First-principles data

| Compound | Space group | System | Functional | Remark | Semi-local DFT electron affinity (EA) [eV] | VBM depth below vacuum (semi-local functional) [eV] |
|---|---|---|---|---|---|---|
| ZnBeSi₂N₄ | I4̄ | (1 1 0) face | r2SCAN+rVV10 | from the mean of two faces 0.9 eV apart | 2.67 | 6.69 |
| SmTmO₃ | Pnma | (1 0 0) face | r2SCAN+rVV10 | about 0.4 eV more on a face of like energy; 4f levels left out | 0.63 | 6.09 |
| B₄C | Cm | (0 1 0) face | r2SCAN+rVV10 | a learned potential puts a cut that couldn't be used 0.47 J/m² lower | 2.77 | 5.96 |
| RbAu(SeO₄)₂ | C2/m | (1 0 1̄) face | r2SCAN+rVV10 | - | 6.18 | 7.99 |
| Bi₂In₄S₉ | P2₁/m | (1 0 1) face | r2SCAN+rVV10 | - | 3.29 | 5.37 |
| Ag₂CdSiSe₃S | Cm | (0 0 1) face | r2SCAN+rVV10 | - | 4.10 | 5.07 |
| La₆WO₁₂ | R3̄ | (0001) face | r2SCAN+rVV10 | - | 2.23 | 5.78 |
| SbO(PO4) | C2/c | (110) surface | r2SCAN+rVV10 | - | 7.47 | 11.20 |
| La3NbO7 | Cmcm | (101) surface | r2SCAN | the crystal distorts in a learned potential | 2.64 | 5.98 |
| scheelite SrWO₄ | - | (0 0 1) face | r2SCAN+rVV10 | - | 2.64 | 7.58 |
| AlPO4 | I-4 | (112) surface | r2SCAN+rVV10 | from the mean of two faces 1.9 eV apart; about 1.0 eV more on a face of like energy | 3.00 | 9.52 |
| Si(CN₂)₂ | Pn3̄m | (1 0 0) face | r2SCAN | a learned potential puts a cut that couldn't be used 0.38 J/m² lower | 2.88 | 7.70 |
| Pb₄(CO₃)Br₆·H₂O | P2₁/m | (0 0 1) face | r2SCAN+rVV10 | - | 3.58 | 6.95 |
| CuNb₃O₈ | P2₁/c | (0 0 1) face | r2SCAN+rVV10 | - | 5.77 | 6.61 |
| AgOF | Immm | (0 0 1) face | r2SCAN+rVV10 | - | 5.01 | 5.68 |
| PbSnTe₂ | P4/mmm | (0 0 1) face | r2SCAN+rVV10 | - | 3.73 | 3.87 |